First-principles data

- InAlS2Se (Cmc21), sheet, 2 layers: HSE06+D3 theoretical direct gap Eg,dir 2.967 eV